{"compound": "methylated a-SiO2 slab modeling SiOCH, bearing 2.8 Si-CH3 groups and 1.4 OH groups per nm²", "system": "reaction OH* + HCOOH → O2CH* + H2O, 1.45 nm² surface unit cell", "method": "r²SCAN+rVV10", "remark": "one patch of a glass that a learned potential made; the saddle covers only part of the step; the slab may have a lower form", "Bader charge of the reacting Si atom at the transition state [e]": 3.36, "Bader charge of the reacting H atom at the transition state [e]": 0.65}